Crystal; Space group; Case; Functional; Energy of formation [eV/atom]
Ti2SSe3; P-3m1; P-3m1 order with 12% unlike pairs; PBE+D3(BJ); -1.20